According to rev-vdW-DF2//r2SCAN+rVV10, (cyclopentadienyl)tris(dimethylamido)hafnium adsorbed on a full inhibitor layer of butanoic acid (bound by nPrCOOH → C4H7O2* + ½ H2; 6.3 per nm²), less one molecule per cell, on clean (0001) facet of Ru (1.57 nm² cell) (remark: not checked against measurements) has a molecular adsorption energy (negative if bound) of -0.51 eV.
According to r2SCAN+rVV10, (cyclopentadienyl)tris(dimethylamido)hafnium adsorbed on a full inhibitor layer of ethanol (bound by EtOH + OH* → C2H5O* + H2O; 5.9 per nm²) on amorphous HfO2 surface with an OH density of 6.7 nm⁻² (1.19 nm² cell) (remark: not checked against measurements; one patch of a glass that a learned potential made) has a molecular adsorption energy (negative if bound) of -0.78 eV.
According to r2SCAN+rVV10, tricarbonyl(trimethylenemethane)ruthenium adsorbed on a full inhibitor layer of trichloro(propyl)silane (bound by Si(nPr)Cl3 → SiC3H7Cl2* + Cl*; 2.0 per nm²) on clean (111) facet of Cu (1.48 nm² cell) (remark: not checked against measurements) has a molecular adsorption energy (negative if bound) of -0.56 eV.
At the HSE06-D3(BJ)//r2SCAN+rVV10 level, butylsilane adsorbed on amorphous Si3N4 with 4.3 NH2 and 4.3 NH per nm² (1.16 nm² cell) (remark: not checked against measurements; one patch of a glass that a learned potential made; the slab has a lower form) shows a molecular adsorption energy (negative if bound) of -0.81 eV.
At the HSE06-D3(BJ)//r2SCAN+rVV10 level, (ethylcyclopentadienyl)(pyrrolyl)ruthenium adsorbed on a full inhibitor layer of bis(dimethylamino)dimethylsilane (bound by SiMe2(NMe2)2 + H* → SiC4H12N* + C2H7N; 2.1 per nm²), less one molecule per cell, on amorphous SiO2 surface with an OH density of 4.1 nm⁻² (1.45 nm² cell) (remark: not checked against measurements; one patch of a glass that a learned potential made; the reference layer relaxed to a lower form; the slab has a lower form) shows a molecular adsorption energy (negative if bound) of -1.21 eV.
According to optB88-vdW//r2SCAN+rVV10, tetrakis(dimethylamido)molybdenum adsorbed on a full inhibitor layer of butanethiol (bound by BuSH → C4H9S* + ½ H2; 5.9 per nm²), less one molecule per cell, on clean (110) facet of Mo (1.54 nm² cell) (remark: not checked against measurements; its electronic state is in doubt) has a molecular adsorption energy (negative if bound) of -0.82 eV.
According to optB88-vdW//r2SCAN+rVV10, bis(cyclopentadienyl)dimethylhafnium adsorbed on a full inhibitor layer of butanal (bound by butanal → C4H7O* + ½ H2; 4.0 per nm²), less one molecule per cell, on clean (110) facet of W (1.48 nm² cell) (remark: not checked against measurements) has a molecular adsorption energy (negative if bound) of -1.05 eV.
At the HSE06-D3(BJ)//r2SCAN+rVV10 level, MoCl5 adsorbed on a full inhibitor layer of (dimethylamino)trimethylsilane (bound by SiMe3(NMe2) + H* → SiC3H9* + C2H7N; 2.8 per nm²), less one molecule per cell, on Cu2O(100) with a bridging OH density of 5.6 nm⁻², as a model of the native oxide on Cu (1.43 nm² cell) (remark: not checked against measurements; its electronic state is in doubt) shows a molecular adsorption energy (negative if bound) of -2.16 eV.